First-principles data

NbSe2, 2D slab, +1.5% in-plane uniaxial strain perpendicular to the shortest lattice vector, other dimensions fixed by MACE-MPA-0 (machine-learned potential) -> energy difference ΔE with respect to the unstrained lattice 1.777 meV atom⁻¹, σ2D (uniaxial, tensile positive) 1.077 N/m
RbK5Cl6 [C2/m], +2.25% (100) biaxial strain by PET-MAD-S 1.6 (machine-learned potential) -> energy difference ΔE with respect to the unstrained lattice 2.721 meV atom⁻¹, avg. in-plane stress (+ = tension) 0.603 GPa
MoS2, 2D slab, +1.6% in-plane uniaxial strain perpendicular to the shortest lattice vector, other dimensions fixed by GGA-PBEsol -> energy difference ΔE with respect to the unstrained lattice 2.885 meV atom⁻¹, σ2D (uniaxial, tensile positive) 2.151 N/m
C, 2D slab, isotropic in-plane strain of -2.4% by GFN1-xTB (tight binding) -> energy difference ΔE with respect to the unstrained lattice 48.49 meV atom⁻¹, average in-plane stress σ2D (+ tensile, − compressive) -13.13 N/m
MgZnO2 [P3m1], -3% uniaxial strain along [0001] by PBE+D3(BJ) -> energy difference ΔE with respect to the unstrained lattice 3.437 meV atom⁻¹, uniaxial normal stress (compression negative) -2.599 GPa
ZrSnN2Cl2, 2D slab, isotropic in-plane strain of +1% by GGA-PBEsol -> energy difference ΔE with respect to the unstrained lattice 1.966 meV atom⁻¹, average in-plane stress σ2D (+ tensile, − compressive) 1.865 N/m
Ge9Si [R3m], -1.2% biaxial strain in the (0001) plane by Tersoff (force field) -> energy difference ΔE with respect to the unstrained lattice 3.861 meV atom⁻¹, avg. in-plane stress (+ = tension) -2.348 GPa
cubic SnO2 [Pa-3], (111) biaxial strain, ε∥ = +2%, ε⊥ = 0 by rigid-ion Morse (force field) -> energy difference ΔE with respect to the unstrained lattice 14.04 meV atom⁻¹, avg. in-plane stress (+ = tension) 9.615 GPa
2H-SiC [P63mc], +0.8% (10-10) biaxial strain by Tersoff (force field) -> energy difference ΔE with respect to the unstrained lattice 2.187 meV atom⁻¹, avg. in-plane stress (+ = tension) 4.412 GPa
ScLuO3 [P3m1], ε = -3% along [1-100], all other strain components zero by GGA-PBEsol (remark: doubtful) -> energy difference ΔE with respect to the unstrained lattice 10.30 meV atom⁻¹
MgZn3O4 [P3m1], +1.2% (0001) biaxial strain by rigid-ion Morse (force field) -> energy difference ΔE with respect to the unstrained lattice 1.647 meV atom⁻¹, avg. in-plane stress (+ = tension) 1.823 GPa
HfGe3O8 [Cmmm], (001) biaxial strain, ε∥ = -3.6%, ε⊥ = 0 by GGA-PBEsol -> energy difference ΔE with respect to the unstrained lattice 45.38 meV atom⁻¹, avg. in-plane stress (+ = tension) -21.15 GPa
PtNi7Si8 [Cm], -3% uniaxial strain along [010] by GGA-PBE (remark: doubtful) -> energy difference ΔE with respect to the unstrained lattice 2.755 meV atom⁻¹
Pt2GeSi [Pmc21], -1% biaxial strain in the (001) plane by MACE-MPA-0 (machine-learned potential) -> energy difference ΔE with respect to the unstrained lattice 2.243 meV atom⁻¹, avg. in-plane stress (+ = tension) -2.249 GPa
hexagonal diamond Si [P63/mmc], uniaxially strained by -0.5% along [1-100] by SCC-DFTB (tight binding) -> energy difference ΔE with respect to the unstrained lattice 0.257 meV atom⁻¹, uniaxial normal stress (compression negative) -0.808 GPa
K2PdC2 [P-3m1], -0.75% biaxial strain in the (10-10) plane by GGA-PBEsol -> energy difference ΔE with respect to the unstrained lattice 1.439 meV atom⁻¹, avg. in-plane stress (+ = tension) -1.236 GPa